a-HfO2 with an OH site density of 6.7 sites/nm², reaction HfI4 → HfI4* (between the inhibitors) at a full inhibitor layer of (dimethylamino)trimethylsilane (bound by SiMe3(NMe2) + H* → SiC3H9* + C2H7N; 2.5 per nm²), less one molecule per cell,, 1.19 nm² cell, gas at 10 Pa
functional: transition-state theory on ωB97M-V//r2SCAN+rVV10
remark: not checked against measurements; a higher saddle may lie on the way; a lower path may exist; from a constrained structure, not a true saddle; one patch of a glass that a learned potential made; the product can fall back, so it assumes a further step that takes 1 s; the top may be a constrained point on the way into the layer; with estimated vibrations
log10 of the net turnover frequency in s⁻¹ at 150 °C, neglecting competing reactions: -1.0
log10 of the net turnover frequency in s⁻¹ at 250 °C, neglecting competing reactions: 1.8
log10 of the net turnover frequency in s⁻¹ at 350 °C, neglecting competing reactions: 2.7

a-SiO2 with an OH site density of 4.1 sites/nm², reaction aniline → NHPh* + H* (by N-H scission, opening one of the surface's Si-O bonds), 1.45 nm² cell, gas at 10 Pa
functional: transition-state theory on optB88-vdW//r2SCAN+rVV10
remark: r2SCAN+rVV10 missed its lab check on sticking probabilities; one patch of a glass that a learned potential made; the product can fall back, so it assumes a further step that takes 1 s; the slab has a lower form; with estimated vibrations
log10 of the net turnover frequency in s⁻¹ at 150 °C, neglecting competing reactions: -9.8
log10 of the net turnover frequency in s⁻¹ at 250 °C, neglecting competing reactions: -9.5
log10 of the net turnover frequency in s⁻¹ at 350 °C, neglecting competing reactions: -10.3
log10 of the net turnover frequency in s⁻¹ at 450 °C, neglecting competing reactions: -10.9

bare ruthenium(0001), reaction [C2H3O2]* + Hf(NO3)4 → NO3* + [C2H3O2]Hf(NO3)3* at a full inhibitor layer of acetic acid (bound by AcOH → C2H3O2* + ½ H2; 7.6 per nm²), 1.57 nm² cell, gas at 10 Pa
functional: transition-state theory on optB88-vdW//r2SCAN+rVV10
remark: not checked against measurements; a product has no bond to the surface, and might desorb; an inhibitor lifts off the surface, over an unknown barrier; an unconfirmed saddle; the adsorbed precursor is ionized, so this holds only at about one per cell; the product can fall back, so it assumes a further step that takes 1 s; with estimated vibrations
log10 of the net turnover frequency in s⁻¹ at 150 °C, neglecting competing reactions: 1.3
log10 of the net turnover frequency in s⁻¹ at 250 °C, neglecting competing reactions: -1.8
log10 of the net turnover frequency in s⁻¹ at 350 °C, neglecting competing reactions: -3.9

bare tungsten(110), reaction Hf(NMe2)4 → C8H23HfN4* + H* (by C-H scission; Hf(NMe2)4 = tetrakis(dimethylamido)hafnium) at a full inhibitor layer of benzaldehyde (bound by benzaldehyde → C7H5O* + ½ H2; 2.0 per nm²), 1.48 nm² cell, gas at 10 Pa
functional: transition-state theory on rev-vdW-DF2//r2SCAN+rVV10
remark: not checked against measurements; assumes that the H is carried off; with estimated vibrations
log10 of the net turnover frequency in s⁻¹ at 150 °C, neglecting competing reactions: -3.7
log10 of the net turnover frequency in s⁻¹ at 250 °C, neglecting competing reactions: -4.3
log10 of the net turnover frequency in s⁻¹ at 350 °C, neglecting competing reactions: -4.7

β-Si3N4(0001) slab carrying 6.0 OH and 6.0 NH surface groups per nm², reaction O-H* + Ru(EtCp)2 → O-Ru(EtCp)* + EtCpH (Ru(EtCp)2 = bis(ethylcyclopentadienyl)ruthenium) at a full inhibitor layer of (dimethylamino)trimethylsilane (bound by SiMe3(NMe2) + H* → SiC3H9* + C2H7N; 2.0 per nm²), 1.50 nm² cell, gas at 10 Pa
functional: transition-state theory on r2SCAN+rVV10
remark: not checked against measurements; an unconfirmed saddle; the slab has a lower form; with estimated vibrations
log10 of the net turnover frequency in s⁻¹ at 150 °C, neglecting competing reactions: -34.8
log10 of the net turnover frequency in s⁻¹ at 250 °C, neglecting competing reactions: -28.4
log10 of the net turnover frequency in s⁻¹ at 350 °C, neglecting competing reactions: -24.0

a-Al2O3 with an OH site density of 7.2 sites/nm², reaction imidazole → N2C3H3* + H* (by N-H scission), 1.11 nm² cell, gas at 10 Pa
functional: transition-state theory on rev-vdW-DF2//r2SCAN+rVV10
remark: this method missed its lab check on sticking probabilities; one patch of a glass that a learned potential made; the product can fall back, so it assumes a further step that takes 1 s; the product is barely a minimum; the slab has a lower form; with estimated vibrations
log10 of the net turnover frequency in s⁻¹ at 150 °C, neglecting competing reactions: -22.1
log10 of the net turnover frequency in s⁻¹ at 250 °C, neglecting competing reactions: -18.5
log10 of the net turnover frequency in s⁻¹ at 350 °C, neglecting competing reactions: -17.6
log10 of the net turnover frequency in s⁻¹ at 450 °C, neglecting competing reactions: -17.2

clean (100) surface of TiN, reaction butanal → C4H7O* + H* (by C-H scission, on the surface's metal atoms), 1.16 nm² cell, gas at 10 Pa
functional: transition-state theory on r2SCAN+rVV10
remark: this method missed its lab check on sticking probabilities; assumes that the H is carried off
log10 of the net turnover frequency in s⁻¹ at 150 °C, neglecting competing reactions: 1.4
log10 of the net turnover frequency in s⁻¹ at 250 °C, neglecting competing reactions: 3.6
log10 of the net turnover frequency in s⁻¹ at 350 °C, neglecting competing reactions: 3.4
log10 of the net turnover frequency in s⁻¹ at 450 °C, neglecting competing reactions: 2.9

bare Mo(110), reaction BuSH → C4H9S* + H* (by C-H scission; BuSH = butanethiol), 1.12 nm² cell, gas at 10 Pa
functional: transition-state theory on optB88-vdW//r2SCAN+rVV10
remark: r2SCAN+rVV10 missed its lab check on sticking probabilities; assumes that the H is carried off; with estimated vibrations
log10 of the net turnover frequency in s⁻¹ at 150 °C, neglecting competing reactions: 4.2
log10 of the net turnover frequency in s⁻¹ at 250 °C, neglecting competing reactions: 4.4
log10 of the net turnover frequency in s⁻¹ at 350 °C, neglecting competing reactions: 4.3
log10 of the net turnover frequency in s⁻¹ at 450 °C, neglecting competing reactions: 4.3